DFT results

We ran r²SCAN on TiSiO4 (space group Cmc21) and found that its r2SCAN high-frequency relative permittivity is 4.10.